First-principles data

[r2SCAN] B-doped Σ7 (21-30)[0001] symmetric tilt grain boundary of hcp Ru, solute at the most compressed Ru site of the GB, 1 atom per 0.61 nm² (remark: this method missed its lab check): energy of the segregated solute minus that of the solute on an interstitial site in bulk Ru = -1.08 eV